formula, system, functional, remark, "O 1s core-level binding energy (CLBE, from the surface's pre-adsorption vacuum level, aligned to one measured peak) [eV]", O 1s BE shift from the substrate signal [eV], initial-state contribution to the O 1s core-level shift relative to the substrate peak [eV], final-state component of the O 1s CLS (referenced to the substrate line) [eV]
clean m-HfO₂(-111), "surface O atom (bonded to 2 Hf, and to Ta of the adsorbate; 0.1 Å above the adsorbate-free surface's top heavy atom) beside intact adsorbed TaCl5, coverage = 0.76/nm2", r2SCAN ΔSCF on r2SCAN+rVV10 geometries, "its lab check passed, but had no case like this", 536.00, 0.52, 0.55, -0.03